r2SCAN+SOC run on CsICl6 [R-3m], (11-20) surface, 15.0 Å film (remark: doubtful: it includes the strain energy of another functional's geometry) finished: specific surface energy = 0.0 J/m^2
r²SCAN run on tetragonal intermetallic HoAu2 (001) surface [I4/mmm], 4.5 Å thin film finished: specific surface energy = 0.9 J/m^2
r²SCAN run on Cu5Ge [C2/m], (100) surface, 15.3 Å film finished: specific surface energy = 1.5 J/m^2
GGA-PBEsol run on monoclinic Pb2FeBiO6 (lead iron bismuth oxide) [C2/m], (010)-oriented surface, 11.3 Å thin film (remark: not the ground state) finished: specific surface energy = 0.5 J/m^2
GGA-PBEsol run on monoclinic Ag2Ba2S2Se (001) surface [C2/m], 5.9 Å thin film finished: specific surface energy = 0.3 J/m^2
HSE run on hexagonal KHBr2 (11-20) surface [P6_3/mmc], 12.8 Å thin film finished: specific surface energy = 0.1 J/m^2
DFT-LDA run on Ca3CuIn3Si2 [P-62m], (10-10) surface, 6.2 Å film (remark: doubtful: it includes the strain energy of another functional's geometry) finished: specific surface energy = 1.2 J/m^2
r2SCAN+D3(BJ)-ATM run on orthorhombic K2CdO2 (potassium cadmium oxide) [Pbcn], (010)-oriented surface, 9.2 Å thin film finished: specific surface energy = 0.7 J/m^2
r2SCAN+D3(BJ) run on monoclinic intermetallic NbPt2Pd6 (001) surface [C2/m], 17.7 Å thin film finished: specific surface energy = 2.1 J/m^2
HSE run on tetragonal ZnLaPO (101) surface [P4/nmm], 10.9 Å thin film finished: specific surface energy = 0.8 J/m^2
r2SCAN+SOC run on tetragonal intermetallic Ru2CuAl3 (100) surface [P4/nmm], 8.5 Å thin film finished: specific surface energy = 2.0 J/m^2
DFT-LDA run on tetragonal intermetallic YTi2Co2 (100) surface [I4/mmm], 12.3 Å thin film (remark: doubtful: it includes the strain energy of another functional's geometry) finished: specific surface energy = 2.2 J/m^2
GGA-PBEsol run on monoclinic SrCa5O6 (strontium calcium oxide) [C2/m], (010)-oriented surface, 10.3 Å thin film finished: specific surface energy = 1.6 J/m^2
r2SCAN+rVV10 run on tetragonal intermetallic V2Mn3Al (110) surface [P4/mmm], 8.1 Å thin film (remark: doubtful: it includes the strain energy of another functional's geometry) finished: specific surface energy = 2.3 J/m^2
r²SCAN run on monoclinic RuPtO4 (ruthenium platinum oxide) [P2_1/c], (010)-oriented surface, 4.5 Å thin film finished: specific surface energy = 1.7 J/m^2
r²SCAN run on Ga5As3Sb2 [I-4m2], (100) surface, 4.1 Å film finished: specific surface energy = 0.5 J/m^2